Ti3Ru4Ni2Al3 (P-3m1), P-3m1-ordered, unlike-pair fraction 33% | PET-OMat-S (machine-learned potential) | relative energy taking the P-3m1 atomic ordering with 67% unlike-species pairs as zero -0.377 meV atom⁻¹